LaPtZn3 [Cmcm], (101) surface, ending in half a plane of LaPtZn over Zn / r2SCAN / work function: 3.41 eV
Ba3CdTa2O9 [P-3m1], Li on Cd's site / DD-RSH-CAM / transition level above valence band (+1/-1): 1.84 eV / transition level below conduction band (+1/-1): 4.45 eV
CsYCdSe₃ [#63], indium at the cadmium position (In_Cd), defect formation energy minimized over growth conditions / r²SCAN+rVV10 with HSE06 band edges / formation energy with Fermi level at valence band top (charge +1): -1.27 eV / formation energy with Fermi level at valence band top (charge -1): 3.57 eV
enargite-type Cu₃PS₄, sulfur interstitial (Sᵢ) / r²SCAN with HSE06 band edges (remark: further charges may be stable) / zero phonon line (hole capture at charge -1): 1.44 eV / relaxation energy (hole capture at charge -1): 0.21 eV / mean phonon energy (hole capture at charge -1): 27 meV / lower bound on the Huang Rhys factor (hole capture at charge -1): 7.7 / classical barrier to nonradiative capture (hole capture at charge -1): 1.83 eV / emission peak if radiative (hole capture at charge -1): 1.23 eV
Co₅Pt₇ [#8], (311) surface, Co₅Pt₇ termination above Co₅Pt₇ / r2SCAN / mean surface energy: 1.76 J/m² / mean tensile surface stress averaged over directions: 3.0 N/m
SiSe₂ [#14] / r²SCAN+rVV10 with HSE06 band edges (remark: only lower bounds) / p type limit above valence band: -0.57 eV / n type limit below conduction band: -0.32 eV
Ag₃NSeO₃ [#161], chlorine at the oxygen position (Cl_O) / r²SCAN with HSE06 band edges (remark: further charges may be stable) / transition level above valence band (0/-1): 0.55 eV / transition level below conduction band (0/-1): 1.30 eV
ordered Ca₃Sb₁.₅P₀.₅ [#14], (010) surface, Ca termination above Ca and CaSb, from the bulk band edges / HSE06 / ionization energy: 3.16 eV
Cu2Ga2TeSe3 [C2], (110) surface, ending in Cu over Se and, on the other side, ending in Se over Ga and Se / r2SCAN / mean surface energy: 0.46 J/m² / mean tensile surface stress averaged over directions: -0.2 N/m
CaBPO5 [P3121], (01-12) surface, ending in BO2 over O, from the bulk band edges / HSE06 / electron affinity: 1.87 eV
C [Fd-3m], Br on C's site / r²SCAN with HSE06 band edges / transition level above valence band (+3/+2): 0.38 eV / transition level below conduction band (+3/+2): 4.92 eV / transition level above valence band (+2/+1): 1.60 eV / transition level below conduction band (+2/+1): 3.71 eV / transition level above valence band (+1/0): 3.04 eV / transition level below conduction band (+1/0): 2.26 eV
ScTiN₂ [#166], (0001) surface, a half layer of Sc termination above N / r2SCAN / surface energy: 3.15 J/m2